First-principles data

crystal & space group & case & method & remark & result \\
\hline
Ca2Zn3InGa4 & P-4m2, No. 115 & - & r2SCAN & - & a-axis length 4.231 angstrom; c-axis length 11.10 angstrom \\
Ni3InSn2 & P6/mmm & neutral In vacancy, 36-atom cell & r²SCAN+SOC & - & average DOS within approximately ±0.4 eV of the Fermi level 0.465 states/eV per atom \\
Sr2Ca2Mg & I4/mmm, No. 139 & - & HSE06 & - & calculated bandgap 0.00 eV \\
Hf6CN5 & R-3 & P substituting for N (site 1 of 3), 1 in 20 & HSE06 & doubtful: it includes the strain energy of another functional's geometry & substitutional energy 3.04 eV \\
Cs2TeCl4Br2 & I4/mmm & (100) surface, 3.8 Å film & r2SCAN & - & ionisation energy 6.50 eV \\
Ba2SrCa & R3m & (11-20) surface, 4.2 Å film & r2SCAN & - & work function 2.42 eV \\
Sc3GaAl2N6 & P3m1, No. 156 & O_N (site 6 of 6), 1 of 18 replaced & r2SCAN & - & substitutional energy -0.92 eV \\
strontium gallate & Ama2, No. 40 & O_i[0], 42-atom supercell & r2SCAN & - & total spin magnetic moment of the cell 2 μ_B; largest on-site spin moment 1.336 μ_B \\
ordered In0.5Al0.5Te (11-20) & R3m, No. 160 & film thickness 8.1 Å & HSE06 & doubtful: this k-mesh is coarse for a metal & ionisation energy 5.27 eV \\
Pb2CdS2Se & P1 & - & r2SCAN & - & E_form -0.68 eV per atom \\
Ba2Ga3Si & P-6m2, No. 187 & - & SevenNet-l3i5 (machine-learned potential) & - & E_form -0.48 eV per atom \\
V5Al (100) & Cmmm, No. 65 & film thickness 6.4 Å & PBEsol & - & surface formation energy 2.62 J m⁻² \\
Co3Ni & R-3m, No. 166 & - & OFR2 & - & calculated bandgap 0.00 eV \\
Zr4O4TeS3 & I4mm, No. 107 & - & r²SCAN+D3(BJ) & - & average volume per atom 16.7 Å^3/atom \\
copper(II) niobate & P-1, No. 2 & Au_Cu, 1 of 4 replaced & HISS & not the ground state & calculated E_LUMO − E_HOMO 2.924 eV; total spin magnetic moment of the cell 2 μ_B; largest on-site spin moment 0.806 μ_B \\
ordered Sn0.5Si0.125Ge0.375 & P3m1, No. 156 & - & r2SCAN & - & average volume per atom 28.3 Å^3/atom \\